r2SCAN+rVV10 gives a free-standing (101) film of 3 cation layers cut from polar orthorhombic (Pca21) HfO2 (polar axis c, bare, faces named by its polarization as cut) (remark: not checked against measurements; the film left that phase as it relaxed, and what it became depends on the search) an average bond length of 2-fold coordinated O at the negative polar surface of 1.99 Å, an average partial charge (Bader) of O with cation coordination number 2 at the negative polar surface of -1.24 e, an average bond length of 3-fold coordinated O at the negative polar surface of 2.13 Å and an average partial charge (Bader) of O with cation coordination number 3 at the negative polar surface of -1.32 e.

r2SCAN+rVV10 gives a freestanding (110)-oriented tetragonal Hf0.5Zr0.5O2 (P42/nmc) thin film with a thickness of 2 cation layers (clean symmetry-constrained slab with alternating Hf and Zr planes, indexed to a 3.6 Å × 3.6 Å × 5.2 Å cell) (remark: not checked against measurements; keeps its phase only while its symmetry is held) a mean cation–O bond length for 2-coordinate O at the surface of 2.09 Å and an average Bader charge of 2-fold coordinated surface O of -1.26 e.